| Crystal | Space group | Case | Functional | Result | expt. |
|---|---|---|---|---|---|
| rock salt SrO | #225 | [001] axis strained uniaxially by -1% | HSE06@PBE | computed VBM–CBM gap 5.0 eV | unstrained SrO (Fm-3m): band gap 5.8 eV |
| KBiHf2O6 | C2/m | - | DFT (r2SCAN) | computed direct band gap 3.631 eV | - |
| La6Rh4Co13 | Im-3m | - | DFT-PBE | cell volume per atom 17 Å³/atom | - |
| rock salt ZnO | - | - | HSE06@PBE | computed VBM–CBM gap 2.4 eV | ZnO (adamantine, P63mc): band gap 3.3 eV (300 K) |
| Ni4ZnO5 | Immm | +3% biaxial strain in the (001) plane | SevenNet-0 (machine-learned potential) | E(ε) − E(0) 14.83 meV/atom; mean in-plane normal stress in the tension-positive convention 8.419 GPa | - |
| Ti2VWMn4 | R-3m | - | PET-OMat-S (machine-learned potential) | VRH shear modulus G 94.38 GPa; Hill-averaged Young's modulus 246.0 GPa; C$_{11}$ 326.6 GPa; C$_{12}$ 138.2 GPa; C$_{13}$ 159.3 GPa; C$_{33}$ 307.3 GPa | - |
| Al$_6$N$_5$Sb | #156 | - | PET-MAD-S 1.6 (machine-learned potential) | heat of formation -1.3 eV/atom | - |
| KLaTi$_2$O$_6$ | #38 | +1% equibiaxial strain in (001), other strain components zero | hybrid DFT (HSE06) | computed VBM–CBM gap 3.4 eV | - |